Computed values

Crystal  Symmetry  Functional  Remark  E_mix (ref. ZrRu and AlRu, both Pm3̄m) [meV atom⁻¹]
Zr2AlRu3  P-3m1  GGA-PBE  doubtful: it includes the strain energy of another functional's geometry  -37.87
Al₂Ru₃Zr  P3̄m1  AM05  doubtful: it includes the strain energy of another functional's geometry  -19.37